Calculated properties

r²SCAN predicts that Y4N2S3 (space group #12) has a highest polar longitudinal frequency of 703 cm-1.
r2SCAN+rVV10 and HSE06 predicts that C18H18CoN4O6 (space group #2) has a highest polar longitudinal frequency of 3577 cm-1.